Relaxed structures from a DFT study of TaBr adsorbed on Si-terminated TaSi2(10-12) precovered with 15.7 Si per nm²

They can include metastable forms and reference structures, such as a clean host or a free molecule. Learned potentials proposed many of the starting structures, and made any amorphous part.

A slab (BrSi84Ta28), relaxed in rev-vdW-DF2 with the first 45 atoms held:
113
Lattice="14.3049 0 0 -4.6427 10.6756 0 0 0 25" pbc="T T F"
Si 10.787 1.638 6
Si 6.519 2.264 6.038
Si -0.298 5.197 6
Si 9.74 5.822 6.038
Si 2.923 8.755 6
Si -1.344 9.381 6.038
Si 13.721 0.529 6.488
Si 2.636 4.087 6.488
Si 5.857 7.646 6.488
Ta 8.317 0.564 6.88
Si 4.068 1.101 6.86
Ta 11.538 4.123 6.88
Si 7.289 4.66 6.86
Ta 0.454 7.681 6.88
Si 10.509 8.218 6.86
Ta 0.257 3.004 7.31
Ta 3.478 6.563 7.31
Ta 6.698 10.121 7.31
Ta 1.67 0.107 7.74
Ta 4.891 3.665 7.74
Ta 8.112 7.224 7.74
Si 9.069 3.049 7.759
Si -2.015 6.607 7.759
Si 1.205 10.166 7.759
Si 12.182 1.921 8.132
Si 1.098 5.48 8.132
Si 4.319 9.038 8.132
Si 6.761 2.045 8.581
Si 2.493 2.671 8.62
Si 9.981 5.604 8.581
Si 5.714 6.229 8.62
Si -1.103 9.162 8.581
Si 8.935 9.788 8.62
Si 9.695 0.936 9.069
Si -1.389 4.494 9.069
Si 1.831 8.053 9.069
Si 0.042 1.508 9.442
Si 3.263 5.067 9.442
Si 6.483 8.625 9.442
Ta 4.291 0.971 9.461
Ta 7.512 4.53 9.461
Ta 10.733 8.088 9.461
Ta 10.536 3.411 9.891
Ta -0.548 6.97 9.891
Ta 2.672 10.528 9.891
Ta 11.945 0.528 10.332
Si 5.041 3.444 10.31
Ta 0.871 4.051 10.331
Si 8.27 7.048 10.349
Ta 4.069 7.631 10.336
Si -2.821 10.575 10.318
Si 8.176 2.291 10.698
Si 11.4 5.876 10.666
Si 0.29 9.431 10.69
Si 2.752 2.437 11.159
Si 12.764 3.069 11.21
Si 5.888 5.981 11.189
Si 1.702 6.651 11.202
Si 9.147 9.528 11.189
Si 4.916 10.181 11.227
Si 5.709 1.29 11.605
Si 8.892 4.961 11.636
Si -2.195 8.44 11.671
Ta 0.301 1.376 11.991
Ta 6.75 8.503 12.025
Si 10.382 1.922 12.071
Ta 3.45 4.94 12.142
Si -0.716 5.496 12.1
Si 2.456 9.029 12.059
Ta 6.536 3.756 12.415
Ta 3.269 0.234 12.501
Ta 9.728 7.331 12.628
Ta 11.123 4.483 12.812
Si 12.134 0.264 12.932
Ta 7.912 0.933 12.946
Si 0.994 3.782 12.933
Si 4.474 7.553 12.949
Ta 0.074 8.045 12.881
Si 4.317 2.623 13.175
Si 7.34 6.223 13.196
Si -3.684 9.768 13.156
Si 8.884 3.313 13.47
Si -2.19 6.8 13.592
Si 1.534 6.168 13.775
Si 0.866 10.511 13.824
Si -1.188 3.496 14.059
Si 10.115 0.275 14.203
Si 1.633 1.646 14.198
Si 3.63 9.353 14.361
Si 7.515 8.414 14.587
Si 13.724 0.79 14.691
Si 2.827 3.823 14.653
Si 4.272 5.882 14.689
Si 6.285 2.282 14.811
Si 6.416 4.76 14.959
Si -1.848 9.831 14.999
Si 10.661 3.536 15.199
Si 10.443 5.927 15.219
Si 1.548 8.408 15.244
Si 9.843 9.114 15.309
Si -0.876 7.736 15.431
Ta 3.85 1.447 15.48
Si 8.675 1.958 15.507
Si 8.115 6.302 15.576
Si 5.554 9.133 15.922
Si 1.407 5.14 15.988
Si 12.462 2.215 16.246
Si -0.81 4.418 16.303
Si 0.644 10.272 16.387
Si 2.941 6.87 16.511
Si 10.439 0.718 16.618
Si -2.15 6.327 16.909
Br 3.091 2.401 17.674

A slab (BrSi84Ta28), relaxed in rev-vdW-DF2 with the first 45 atoms held:
113
Lattice="14.3049 0 0 -4.6427 10.6756 0 0 0 25" pbc="T T F"
Si 10.787 1.638 6
Si 6.519 2.264 6.038
Si -0.298 5.197 6
Si 9.74 5.822 6.038
Si 2.923 8.755 6
Si -1.344 9.381 6.038
Si 13.721 0.529 6.488
Si 2.636 4.087 6.488
Si 5.857 7.646 6.488
Ta 8.317 0.564 6.88
Si 4.068 1.101 6.86
Ta 11.538 4.123 6.88
Si 7.289 4.66 6.86
Ta 0.454 7.681 6.88
Si 10.509 8.218 6.86
Ta 0.257 3.004 7.31
Ta 3.478 6.563 7.31
Ta 6.698 10.121 7.31
Ta 1.67 0.107 7.74
Ta 4.891 3.665 7.74
Ta 8.112 7.224 7.74
Si 9.069 3.049 7.759
Si -2.015 6.607 7.759
Si 1.205 10.166 7.759
Si 12.182 1.921 8.132
Si 1.098 5.48 8.132
Si 4.319 9.038 8.132
Si 6.761 2.045 8.581
Si 2.493 2.671 8.62
Si 9.981 5.604 8.581
Si 5.714 6.229 8.62
Si -1.103 9.162 8.581
Si 8.935 9.788 8.62
Si 9.695 0.936 9.069
Si -1.389 4.494 9.069
Si 1.831 8.053 9.069
Si 0.042 1.508 9.442
Si 3.263 5.067 9.442
Si 6.483 8.625 9.442
Ta 4.291 0.971 9.461
Ta 7.512 4.53 9.461
Ta 10.733 8.088 9.461
Ta 10.536 3.411 9.891
Ta -0.548 6.97 9.891
Ta 2.672 10.528 9.891
Ta 11.94 0.529 10.342
Si 5.042 3.447 10.302
Si 8.281 7.046 10.343
Ta 4.07 7.63 10.343
Si -2.825 10.572 10.308
Ta 0.877 4.07 10.36
Si 8.166 2.288 10.714
Si 11.404 5.879 10.668
Si 0.311 9.427 10.653
Si 2.746 2.45 11.17
Si 12.767 3.064 11.174
Si 5.909 5.988 11.166
Si 1.719 6.653 11.193
Si 9.148 9.528 11.176
Si 4.906 10.176 11.245
Si 5.735 1.295 11.6
Si 8.902 4.95 11.643
Si -2.2 8.431 11.65
Ta 6.753 8.489 12.007
Ta 0.29 1.409 12.072
Si 10.361 1.918 12.068
Ta 3.494 4.93 12.109
Si -0.735 5.47 12.094
Si 2.466 9.035 12.066
Ta 6.545 3.763 12.399
Ta 3.269 0.237 12.46
Ta 9.734 7.334 12.648
Ta 11.136 4.46 12.794
Ta 0.06 8.037 12.812
Si 12.108 0.221 12.945
Si 4.494 7.503 12.948
Ta 7.908 0.871 13.027
Si 1.097 3.828 13.023
Si -3.65 9.764 13.139
Si 4.322 2.609 13.164
Si 7.344 6.231 13.188
Si 8.891 3.305 13.506
Si -2.158 6.801 13.604
Si 1.577 6.147 13.663
Si 0.817 10.449 13.664
Si -1.183 3.214 13.877
Si 10.144 0.327 14.288
Si 1.701 1.572 14.272
Si 3.776 9.248 14.42
Si 7.557 8.469 14.533
Si 4.346 5.743 14.619
Si 13.759 0.622 14.694
Si 6.271 2.447 14.749
Si 2.9 3.688 14.858
Si -1.856 9.833 14.948
Si 6.517 4.813 15.006
Si 1.467 8.357 15.124
Si 10.756 3.448 15.186
Si 10.516 5.823 15.171
Si 9.934 8.949 15.257
Si -0.822 7.795 15.438
Ta 3.96 1.362 15.463
Si 8.704 2.017 15.593
Si 8.229 6.375 15.565
Si 6.704 0.095 15.672
Si 2.432 6.332 15.916
Si 5.67 9.169 15.987
Si -0.521 4.182 16.085
Si 12.568 2.12 16.2
Si 10.507 0.772 16.691
Si -1.912 6.075 16.675
Si 1.749 4.289 16.883
Br 3.982 1.28 17.933
